{"compound": "C₃Cd₂MgN₆", "space_group": "C2/m", "method": "HSE06", "remark": "doubtful: it includes the strain energy of another functional's geometry", "mixing energy relative to MgCN₂ and CdCN₂ in the R3̄m structure [meV/atom]": 4.450}